Formula; Space group; Functional; E_f [eV per atom]
CaTcO3; #167; r2SCAN; -2.41
RbFeZnP2; #119; r2SCAN; -0.47
BiFeO3; P2/c; r2SCAN; -1.42
Fe2CoGa; F-43m; r2SCAN; -0.12
Fe2AlTe4; #227; r2SCAN; -0.16
YbBe2As2; P-3m1; r2SCAN; -0.76
Cs3Cu3As2; #166; HSE06; -0.37
Pb2CuGe2O7; #15; r2SCAN; -1.44